Simulation summary

HSE03 predicts that MgCdCu3Si (space group P6_3mc) (remark: doubtful: it includes the strain energy of another functional's geometry) has a mixing energy relative to Mg2Cu3Si and Cd2Cu3Si in the P63/mmc structure of -11.03 meV per atom.
PBEsol predicts that MgCd3Cu6Si2 (space group P3m1) has a mixing energy relative to Mg2Cu3Si and Cd2Cu3Si in the P63/mmc structure of -8.666 meV per atom.